Task: estimate the r²SCAN result for cubic GeV₆W in Pm3̄, cubic.
Answer: 400–700 nm absorption cross section per volume of a sphere in water in the small-particle limit 11 μm²/μm³ and 700–1350 nm absorption cross section per volume of a sphere in water in the small-particle limit 3.4 μm²/μm³

Task: estimate the r²SCAN result for Y3Au2In3 in P-62m.
Answer: 400–700 nm absorption cross section per volume of a sphere in water in the small-particle limit 19 μm²/μm³ and 700–1350 nm absorption cross section per volume of a sphere in water in the small-particle limit 3.8 μm²/μm³

Task: estimate the r²SCAN result for CaHfRu6B4 in Pmmm.
Answer: 400–700 nm absorption cross section per volume of a sphere in water in the small-particle limit 15 μm²/μm³ and 700–1350 nm absorption cross section per volume of a sphere in water in the small-particle limit 5.7 μm²/μm³

Task: estimate the r²SCAN result for rhombohedral Pt₃RhSc₃ in R3̄, rhombohedral.
Answer: 400–700 nm absorption cross section per volume of a sphere in water in the small-particle limit 17 μm²/μm³ and 700–1350 nm absorption cross section per volume of a sphere in water in the small-particle limit 5.0 μm²/μm³

Q: What does r²SCAN give for orthorhombic Ca₂Pd₄Sn₃ in Cmce, orthorhombic?
A: The 400–700 nm absorption cross section per volume of a sphere in water in the small-particle limit is 30 μm²/μm³ and the 700–1350 nm absorption cross section per volume of a sphere in water in the small-particle limit is 4.6 μm²/μm³.

Task: estimate the r²SCAN result for Nb6RhAl in Pm-3.
Answer: 400–700 nm absorption cross section per volume of a sphere in water in the small-particle limit 11 μm²/μm³ and 700–1350 nm absorption cross section per volume of a sphere in water in the small-particle limit 2.5 μm²/μm³

Q: What does r²SCAN give for tetragonal AuMg₆Sn in P4/mmm, tetragonal?
A: The 400–700 nm absorption cross section per volume of a sphere in water in the small-particle limit is 11 μm²/μm³ and the 700–1350 nm absorption cross section per volume of a sphere in water in the small-particle limit is 3.2 μm²/μm³.

Q: What does r²SCAN give for Y2Pd4GaGe3 in P-4m2?
A: The 400–700 nm absorption cross section per volume of a sphere in water in the small-particle limit is 26 μm²/μm³ and the 700–1350 nm absorption cross section per volume of a sphere in water in the small-particle limit is 6.2 μm²/μm³.

Q: What does r²SCAN give for monoclinic GaPd₈Sb₂ in C2/m, monoclinic?
A: The 400–700 nm absorption cross section per volume of a sphere in water in the small-particle limit is 21 μm²/μm³ and the 700–1350 nm absorption cross section per volume of a sphere in water in the small-particle limit is 5.8 μm²/μm³.

Task: estimate the r²SCAN result for tetragonal Hf₂Ru₃Sn in P4/mmm, tetragonal.
Answer: 400–700 nm absorption cross section per volume of a sphere in water in the small-particle limit 8.4 μm²/μm³ and 700–1350 nm absorption cross section per volume of a sphere in water in the small-particle limit 3.5 μm²/μm³

Task: estimate the r²SCAN result for ZrCo4Si2 in P42/mnm.
Answer: 400–700 nm absorption cross section per volume of a sphere in water in the small-particle limit 17 μm²/μm³ and 700–1350 nm absorption cross section per volume of a sphere in water in the small-particle limit 4.0 μm²/μm³

Q: What does r²SCAN give for Y2AgAu3 in P4mm?
A: The 400–700 nm absorption cross section per volume of a sphere in water in the small-particle limit is 17 μm²/μm³ and the 700–1350 nm absorption cross section per volume of a sphere in water in the small-particle limit is 6.2 μm²/μm³.

Q: What does r²SCAN give for monoclinic Ag₈Sn₃ in C2/m, monoclinic?
A: The 400–700 nm absorption cross section per volume of a sphere in water in the small-particle limit is 16 μm²/μm³ and the 700–1350 nm absorption cross section per volume of a sphere in water in the small-particle limit is 3.0 μm²/μm³.

Task: estimate the r²SCAN result for orthorhombic CuY₃Zn₂ in Cmmm, orthorhombic.
Answer: 400–700 nm absorption cross section per volume of a sphere in water in the small-particle limit 19 μm²/μm³ and 700–1350 nm absorption cross section per volume of a sphere in water in the small-particle limit 8.3 μm²/μm³

Task: estimate the r²SCAN result for monoclinic Al₇Ga₃ in C2/m, monoclinic.
Answer: 400–700 nm absorption cross section per volume of a sphere in water in the small-particle limit 2.1 μm²/μm³ and 700–1350 nm absorption cross section per volume of a sphere in water in the small-particle limit 0.81 μm²/μm³

Q: What does r²SCAN give for tetragonal Ir₉PtW₂ in P4/mmm, tetragonal?
A: The 400–700 nm absorption cross section per volume of a sphere in water in the small-particle limit is 7.4 μm²/μm³ and the 700–1350 nm absorption cross section per volume of a sphere in water in the small-particle limit is 2.5 μm²/μm³.

Task: estimate the r²SCAN result for orthorhombic Hf₂Pd₅Rh in Pbam, orthorhombic.
Answer: 400–700 nm absorption cross section per volume of a sphere in water in the small-particle limit 6.5 μm²/μm³ and 700–1350 nm absorption cross section per volume of a sphere in water in the small-particle limit 2.0 μm²/μm³

Q: What does r²SCAN give for cubic BrCeCu₆O₈ in Fm3̄m, cubic?
A: The 400–700 nm absorption cross section per volume of a sphere in water in the small-particle limit is 14 μm²/μm³ and the 700–1350 nm absorption cross section per volume of a sphere in water in the small-particle limit is 5.3 μm²/μm³.

Q: What does r²SCAN give for orthorhombic BaNi₅Sb₃ in Cmcm, orthorhombic?
A: The 400–700 nm absorption cross section per volume of a sphere in water in the small-particle limit is 26 μm²/μm³ and the 700–1350 nm absorption cross section per volume of a sphere in water in the small-particle limit is 6.3 μm²/μm³.

Q: What does r²SCAN give for tetragonal Ca₃Ga₄La in P4/mmm, tetragonal?
A: The 400–700 nm absorption cross section per volume of a sphere in water in the small-particle limit is 18 μm²/μm³ and the 700–1350 nm absorption cross section per volume of a sphere in water in the small-particle limit is 6.2 μm²/μm³.

Task: estimate the r²SCAN result for trigonal CaGe₂MgNi₂ in P3̄m1, trigonal.
Answer: 400–700 nm absorption cross section per volume of a sphere in water in the small-particle limit 25 μm²/μm³ and 700–1350 nm absorption cross section per volume of a sphere in water in the small-particle limit 6.3 μm²/μm³

Q: What does r²SCAN give for tetragonal Au₃InZr₄ in P4/mmm, tetragonal?
A: The 400–700 nm absorption cross section per volume of a sphere in water in the small-particle limit is 20 μm²/μm³ and the 700–1350 nm absorption cross section per volume of a sphere in water in the small-particle limit is 7.2 μm²/μm³.

Q: What does r²SCAN give for orthorhombic Ag₅AuPd₆ in Cmmm, orthorhombic?
A: The 400–700 nm absorption cross section per volume of a sphere in water in the small-particle limit is 22 μm²/μm³ and the 700–1350 nm absorption cross section per volume of a sphere in water in the small-particle limit is 5.9 μm²/μm³.

Q: What does r²SCAN give for cubic PdSbSe in P2₁3, cubic?
A: The 400–700 nm absorption cross section per volume of a sphere in water in the small-particle limit is 13 μm²/μm³ and the 700–1350 nm absorption cross section per volume of a sphere in water in the small-particle limit is 6.1 μm²/μm³.

Task: estimate the r²SCAN result for Zr2AlSn3 in Amm2.
Answer: 400–700 nm absorption cross section per volume of a sphere in water in the small-particle limit 9.7 μm²/μm³ and 700–1350 nm absorption cross section per volume of a sphere in water in the small-particle limit 4.4 μm²/μm³

Task: estimate the r²SCAN result for Ta3SnB2 in P63/mmc.
Answer: 400–700 nm absorption cross section per volume of a sphere in water in the small-particle limit 13 μm²/μm³ and 700–1350 nm absorption cross section per volume of a sphere in water in the small-particle limit 5.3 μm²/μm³

Q: What does r²SCAN give for tetragonal GaLa₂Ni₄Sn₃ in P4̄m2, tetragonal?
A: The 400–700 nm absorption cross section per volume of a sphere in water in the small-particle limit is 21 μm²/μm³ and the 700–1350 nm absorption cross section per volume of a sphere in water in the small-particle limit is 7.8 μm²/μm³.

Q: What does r²SCAN give for monoclinic Al₄Ga₃Ta₂ in C2/m, monoclinic?
A: The 400–700 nm absorption cross section per volume of a sphere in water in the small-particle limit is 7.2 μm²/μm³ and the 700–1350 nm absorption cross section per volume of a sphere in water in the small-particle limit is 3.1 μm²/μm³.

Task: estimate the r²SCAN result for Nd2Co2SiC in Immm.
Answer: 400–700 nm absorption cross section per volume of a sphere in water in the small-particle limit 20 μm²/μm³ and 700–1350 nm absorption cross section per volume of a sphere in water in the small-particle limit 4.9 μm²/μm³

Q: What does r²SCAN give for HfZn5 in P-62m?
A: The 400–700 nm absorption cross section per volume of a sphere in water in the small-particle limit is 12 μm²/μm³ and the 700–1350 nm absorption cross section per volume of a sphere in water in the small-particle limit is 5.3 μm²/μm³.

Q: What does r²SCAN give for tetragonal Cu₄In₂MgMn in P4/mmm, tetragonal?
A: The 400–700 nm absorption cross section per volume of a sphere in water in the small-particle limit is 15 μm²/μm³ and the 700–1350 nm absorption cross section per volume of a sphere in water in the small-particle limit is 6.0 μm²/μm³.

Task: estimate the r²SCAN result for rhombohedral HfNi₈Sc₃ in R3m, rhombohedral.
Answer: 400–700 nm absorption cross section per volume of a sphere in water in the small-particle limit 16 μm²/μm³ and 700–1350 nm absorption cross section per volume of a sphere in water in the small-particle limit 3.0 μm²/μm³